Calculated properties

With DFT (PBE), we obtain for the $\mathrm{S_{P}}$ defect in BP (space group I$\bar{4}$m2) (biaxial ε$_∥$ = +1.6% on (001), doping level 1/16) a substitution energy of 1.80 eV.
Calculations on the $\mathrm{Au_{Sn}}$ defect in Pb$_2$SnSe$_3$ (space group P$\bar{3}$m1) (on 1 of 4 sublattice sites) with DFT (PBE) (remark: doubtful) yield a substitution energy of 1.66 eV.
With PET-OMat-S (machine-learned potential), we obtain for the $\mathrm{Li_{Ag}}$ defect in B11 TiAg (space group P4/nmm) (on 1 of 16 sublattice sites) a substitution energy of -0.07 eV.
Calculations on the $\mathrm{Ge_{Si}}$ defect in ZnSiN$_2$ (space group R3m) (on 1 of 7 sublattice sites) with DFT (PBEsol) yield a substitution energy of 1.86 eV.
With DFT (PBE), we obtain for W substituting for Ta (site 2 of 2) in Ta2Nb2AsP3 (space group C2) (1 in 8) (remark: doubtful: it includes the strain energy of another functional's geometry) a substitution energy of 1.17 eV.
Calculations on the $\mathrm{Br_{S}}$ defect (site 2 of 7) in W$_4$S$_7$Te (space group P3m1) (on 1 of 21 sublattice sites) with PBE+D3(BJ) yield a substitution energy of 2.02 eV.
Calculations on Mo substituting for Nb (site 1 of 5) in TaNb5N6 (space group Cm) (1 in 15) with r2SCAN meta-GGA yield a substitution energy of 1.88 eV.
With MACE-MPA-0 (machine-learned potential), we obtain for Zr substituting for Ta (next to 7 Ge and 3 Si) in Ta3Ge5Si (space group C2) (1 in 9) a substitution energy of -0.70 eV.
With PET-OMat-S (machine-learned potential), we obtain for the $\mathrm{Sb_{Te}}$ defect in SnPb$_3$TeSe$_3$ (space group Cm) (on 1 of 4 sublattice sites) a substitution energy of 1.00 eV.
With revPBE+D3(BJ), we obtain for Bi substituting for Sn in SnSi3C4 (space group P-43m) (1 in 8) (remark: doubtful: it includes the strain energy of another functional's geometry) a substitution energy of 2.91 eV.
With rVV10, we obtain for the $\mathrm{Bi_{Te}}$ defect (site 3 of 3) in Hf$_2$SeTe$_3$ (space group P3m1) (on 1 of 12 sublattice sites) a substitution energy of 1.58 eV.
Calculations on the $\mathrm{As_{Te}}$ defect in sphalerite ZnTe (on 1 of 16 sublattice sites) with DFT (PBE) (remark: doubtful: it includes the strain energy of another functional's geometry) yield a substitution energy of 1.07 eV.
Calculations on N substituting for O (site 1 of 3) in ScLuAl2O6 (space group P-3m1) (1 in 18) with r2SCAN meta-GGA yield a substitution energy of 6.10 eV.
Calculations on the $\mathrm{Ga_{Ge}}$ defect (site 2 of 5) in WGeSi (space group Cm) (on 1 of 15 sublattice sites) with PET-OMAD-S (machine-learned potential) yield a substitution energy of -0.14 eV.
Calculations on the $\mathrm{Nb_{Mo}}$ defect in 2H-MoS$_2$ (on 1 of 8 sublattice sites) with MACE-MPA-0 (machine-learned potential) (remark: doubtful: it includes the strain energy of another functional's geometry) yield a substitution energy of -0.25 eV.
With r2SCAN meta-GGA, we obtain for the $\mathrm{Al_{Co}}$ defect in CoGa$_2$O$_4$ (space group I4$_1$/amd) (on 1 of 4 sublattice sites) (remark: doubtful: it includes the strain energy of another functional's geometry) a substitution energy of -2.56 eV.
With DFT (PBE), we obtain for Cl substituting for Se in PdTeSe (space group P3m1) (1 in 9) a substitution energy of -0.24 eV.
With WC, we obtain for the $\mathrm{S_{Cl}}$ defect in PbFCl-type LaOCl (on 1 of 8 sublattice sites) (remark: doubtful: it includes the strain energy of another functional's geometry) a substitution energy of 3.00 eV.
Calculations on the $\mathrm{Al_{In}}$ defect in Sc$_6$CdIn (space group P$\bar{6}$m2) (on 1 of 6 sublattice sites) with r2SCAN meta-GGA yield a substitution energy of 0.25 eV.
With r2SCAN+D3(BJ), we obtain for the $\mathrm{I_{Te}}$ defect (next to 3 Ta) in TaMoSe$_2$Te$_2$ (space group P3m1) (on 1 of 8 sublattice sites) a substitution energy of -0.57 eV.
Calculations on the $\mathrm{W_{Ti}}$ defect in CrTiN$_2$ (space group R$\bar{3}$m) (on 1 of 7 sublattice sites) with PET-OMat-S (machine-learned potential) yield a substitution energy of 3.68 eV.
Calculations on the $\mathrm{Pb_{In}}$ defect in InGa$_2$AlO$_6$ (space group R3) (on 1 of 4 sublattice sites) with MACE-MPA-0 (machine-learned potential) yield a substitution energy of 2.41 eV.
Calculations on the $\mathrm{Zn_{Al}}$ defect in LaAlO$_3$ (space group Imma) (on 1 of 8 sublattice sites) with optB86b-vdW (remark: doubtful: it includes the strain energy of another functional's geometry) yield a substitution energy of 6.56 eV.
With rSCAN, we obtain for the $\mathrm{I_{S}}$ defect in a sheet of Al$_4$Te$_2$SeS (on 1 of 4 sublattice sites) (remark: doubtful: it includes the strain energy of another functional's geometry) a substitution energy of 1.88 eV.
Calculations on the $\mathrm{N_{O}}$ defect (4-fold site) in SnSiO$_4$ (space group Cmmm) (on 1 of 16 sublattice sites) with DFT (PBEsol) yield a substitution energy of 4.39 eV.
Calculations on the $\mathrm{C_{P}}$ defect in BaMn$_2$P$_2$ (space group I4/mmm) (on 1 of 10 sublattice sites) with DFT (PBEsol) yield a substitution energy of 1.91 eV.
With SevenNet-0 (machine-learned potential), we obtain for the $\mathrm{Pb_{In}}$ defect in a sheet of InGaSe$_2$ (on 1 of 9 sublattice sites) a substitution energy of 0.57 eV.
Calculations on the $\mathrm{Ge_{C}}$ defect in WC (space group Immm) (biaxial ε$_∥$ = -1.5% on (110), doping level 1/16) with r2SCAN meta-GGA yield a substitution energy of 3.78 eV.
With PBE+D3, we obtain for the $\mathrm{O_{P}}$ defect (next to 2 Al and 2 Ga) in Ga$_3$Al$_5$P$_8$ (space group P3m1) (on 1 of 16 sublattice sites) (remark: doubtful: it includes the strain energy of another functional's geometry) a substitution energy of -1.36 eV.
Calculations on the $\mathrm{Zr_{Nb}}$ defect in NbP (space group I4$_1$md) (on 1 of 18 sublattice sites) with r2SCAN meta-GGA yield a substitution energy of -0.32 eV.
With DFT (PBEsol), we obtain for Te substituting for Sb in In3P2Sb (space group P3m1) (under +2% of biaxial strain in the (0001) plane ({111} on the underlying cubic axes), 1 in 4) (remark: doubtful) a substitution energy of -0.22 eV.
Calculations on the $\mathrm{Bi_{Ti}}$ defect (site 3 of 3) in Hf$_2$Ti$_5$N$_7$ (space group P$\bar{1}$) (on 1 of 10 sublattice sites) with PET-OMat-S (machine-learned potential) yield a substitution energy of 7.89 eV.